Computed values

* hydroxylated monoclinic HfO$_{2}$(-111) slab carrying 2.3 terminal OH groups, 2.3 bridging OH groups and 2.3 H$_{2}$O molecules per square nanometer of surface, surface Hf atom (bonded to 6 O, and to N of the adsorbate; 1.8 Å below the adsorbate-free surface's top heavy atom) beside the adsorbed product of the step O-H* + Ta(NMe2)5 → O-Ta(NMe2)4* + HNMe2, coverage 0.76 per nm²: HSE06 ΔSCF on r2SCAN+rVV10 geometries (remark: its lab check passed, but had no case like this; the product may have lower forms; less sure for a transition metal in a compound) core-level Hf 4f7/2 binding-energy shift (relative to the substrate's own line) 0.21 eV